crystal	space group	theory	result
YNbO4	#141	r2SCAN shifted to the HSE06 gap	refractive index perpendicular to the c axis at 589 nm 1.93; real part of the refractive index for E ∥ c at 589 nm 2.08
SrAg2PuCl8	#2	r2SCAN+rVV10 shifted to the HSE06 gap	refractive index at 589 nm for light polarized at 42° to b 1.03; refractive index approximately perpendicular to (001) at a wavelength of 589 nm 1.89; n (λ = 589 nm, E at 40° to a) 2.76
Ca2InGaF8	#10	r2SCAN shifted to the HSE06 gap	n(589 nm) at 16° from c 1.61; refractive index n along [010] at λ = 589 nm 1.65; n (λ = 589 nm, E at 16° to a) 1.71
CsAl(SO4)2	#164	r2SCAN shifted to the HSE06 gap	refractive index perpendicular to the c axis at 589 nm 1.54; real part of the refractive index for E ∥ c at 589 nm 1.55